Calculated properties

amorphous In-Zn-O with In:Zn = 2:1, O atom (neighbours In at 2.13 Å (which has 5 O), In at 2.22 Å (5 O), In at 2.25 Å (5 O), In at 2.31 Å (6 O); 2.76 Å from the defect) at an O vacancy (charge +2; the missing O was bonded to 3 In; nearest metals In at 2.2 Å, In at 2.2 Å, In at 2.8 Å, In at 3.3 Å and In at 3.6 Å), 1 eV line broadening, absolute energy scale set by the measured peak of ZnO by LAK with a full core hole on r2SCAN geometries (remark: such values missed their lab check; a learned potential made the glass; includes a lasting rearrangement of the glass) -> O K-edge onset energy (σ = 0.25 Mb) 531.33 eV, intensity-weighted mean energy of the O K-edge absorption (528–548 eV) 538.00 eV, position of the 1st of 3 absorption peaks at the O K edge 533.4 eV, hν at the 2nd of 3 O K-edge absorption maxima 538.6 eV, photon energy at the 3rd of 3 O K-edge absorption maxima 542.7 eV
a-InGaZnO4 (cooling rate 270 K/ps), O atom (neighbours Zn at 2.01 Å (which has 4 O), Zn at 2.03 Å (4 O), Zn at 2.03 Å (4 O), In at 2.06 Å (5 O)), pristine, quenched model 5, 1 eV broadening, energies calibrated against the measured ZnO peak by LAK with a full core hole on r2SCAN geometries (remark: such values missed their lab check; a learned potential made the glass) -> O K-edge onset energy (σ = 0.25 Mb) 531.43 eV, intensity-weighted mean energy of the O K-edge absorption (528–548 eV) 538.61 eV, position of the 1st of 4 absorption peaks at the O K edge 534.6 eV, hν at the 2nd of 4 O K-edge absorption maxima 538.4 eV, photon energy at the 3rd of 4 O K-edge absorption maxima 540.5 eV, E_peak (O K-edge XAS, peak 4 of 4) 546.2 eV
amorphous In-Zn-O with In:Zn = 5:1, O atom (neighbours In at 2.14 Å (which has 6 O), In at 2.15 Å (5 O), In at 2.15 Å (6 O), In at 2.17 Å (6 O)), defect-free quenched model 7 in its rearranged, lower-energy state, convolved with a 1 eV broadening function, energy axis calibrated on the observed ZnO peak by LAK with a full core hole on r2SCAN geometries (remark: such values missed their lab check; a learned potential made the glass) -> O K-edge onset energy (σ = 0.25 Mb) 531.89 eV, intensity-weighted mean energy of the O K-edge absorption (528–548 eV) 538.66 eV, position of the 1st of 4 absorption peaks at the O K edge 533.4 eV, hν at the 2nd of 4 O K-edge absorption maxima 535.8 eV, photon energy at the 3rd of 4 O K-edge absorption maxima 538.8 eV, E_peak (O K-edge XAS, peak 4 of 4) 543.9 eV
amorphous Ga-Zn-O with Ga:Zn = 1:1, O atom (neighbours Ga at 1.85 Å (which has 4 O), Ga at 1.94 Å (4 O), Ga at 2.00 Å (5 O), Zn at 2.13 Å (4 O); 3.28 Å from the defect) at an O vacancy (charge +2; the missing O was bonded to 2 Ga and 1 Zn; nearest metals Ga at 2.7 Å, Ga at 3.2 Å, Ga at 3.3 Å, Zn at 3.4 Å and Ga at 3.5 Å), 1 eV line broadening, absolute energy scale set by the measured peak of ZnO by r2SCAN with a full core hole (remark: such values missed their lab check; a learned potential made the glass; includes a lasting rearrangement of the glass) -> O K-edge onset energy (σ = 0.25 Mb) 533.29 eV, intensity-weighted mean energy of the O K-edge absorption (528–548 eV) 538.93 eV, position of the 1st of 3 absorption peaks at the O K edge 535.0 eV, hν at the 2nd of 3 O K-edge absorption maxima 537.5 eV, photon energy at the 3rd of 3 O K-edge absorption maxima 539.7 eV
amorphous In-Ga oxide (In:Ga = 2:1), O atom (neighbours Ga at 1.82 Å (which has 4 O), In at 2.15 Å (6 O), In at 2.16 Å (6 O), In at 2.56 Å (6 O)), defect-free, quenched sample 5, 1 eV broadening, energy scale calibrated to ZnO's measured peak by LAK with a full core hole on r2SCAN geometries (remark: such values missed their lab check; a learned potential made the glass) -> O K-edge onset energy (σ = 0.25 Mb) 532.01 eV, intensity-weighted mean energy of the O K-edge absorption (528–548 eV) 538.81 eV, position of the 1st of 3 absorption peaks at the O K edge 533.6 eV, hν at the 2nd of 3 O K-edge absorption maxima 536.1 eV, photon energy at the 3rd of 3 O K-edge absorption maxima 539.6 eV
amorphous In-Ga-Zn oxide (In:Ga:Zn = 1:4:1), O atom (neighbours Ga at 1.81 Å (which has 4 O), Ga at 1.92 Å (5 O), Ga at 1.97 Å (5 O)), defect-free, quenched sample 8, 1 eV broadening, energy scale calibrated to ZnO's measured peak by r2SCAN with half a core hole (remark: such values missed their lab check; a learned potential made the glass) -> O K-edge onset energy (σ = 0.25 Mb) 532.46 eV, intensity-weighted mean energy of the O K-edge absorption (528–548 eV) 539.09 eV, position of the 1st of 3 absorption peaks at the O K edge 535.0 eV, hν at the 2nd of 3 O K-edge absorption maxima 539.2 eV, photon energy at the 3rd of 3 O K-edge absorption maxima 542.7 eV
amorphous In-Ga-Zn oxide (In:Ga:Zn = 2:3:1), O atom (of a hydroxyl; neighbours Ga at 1.88 Å (which has 4 O), Ga at 1.95 Å (5 O); H at 1.011 Å; 1.01 Å from the defect) at interstitial H (charge +1; as a hydroxyl; nearest metals Ga at 2.3 Å, Ga at 2.5 Å, Ga at 2.5 Å, Ga at 2.9 Å and Zn at 3.0 Å), 1 eV broadening, energy scale calibrated to ZnO's measured peak by r2SCAN with a full core hole (remark: such values missed their lab check; a learned potential made the glass; includes a lasting rearrangement of the glass) -> O K-edge onset energy (σ = 0.25 Mb) 533.83 eV, intensity-weighted mean energy of the O K-edge absorption (528–548 eV) 540.06 eV, position of the 1st of 4 absorption peaks at the O K edge 534.9 eV, hν at the 2nd of 4 O K-edge absorption maxima 538.7 eV, photon energy at the 3rd of 4 O K-edge absorption maxima 540.8 eV, E_peak (O K-edge XAS, peak 4 of 4) 546.5 eV
amorphous oxide with a metal composition of In:Ga:Zn = 2:1:3, O atom (neighbours Ga at 1.86 Å (which has 4 O), Zn at 1.89 Å (4 O), In at 2.15 Å (6 O)), pristine, quenched model 6, 1 eV broadening, energies calibrated against the measured ZnO peak by r2SCAN with half a core hole (remark: such values missed their lab check; a learned potential made the glass) -> O K-edge onset energy (σ = 0.25 Mb) 532.32 eV, intensity-weighted mean energy of the O K-edge absorption (528–548 eV) 538.40 eV, position of the 1st of 2 absorption peaks at the O K edge 534.9 eV, hν at the 2nd of 2 O K-edge absorption maxima 536.9 eV